Calculations on a substitutional silver impurity at the zinc site in zinc oxide (charge 0, spin 1/2, about C3v symmetry, nucleus: Ag with 4 O at 2.08 to 2.21 Å, part of the defect and with the most spin) with PBEsol on HSE06 geometries (remark: transition-metal guests' couplings missed their lab check; the orbital term is left out, and may be large) yield a Fermi contact term a for ¹⁰⁷Ag of 42.1 MHz and a b(¹⁰⁷Ag) (A∥ = a + 2b) of -22.1 MHz.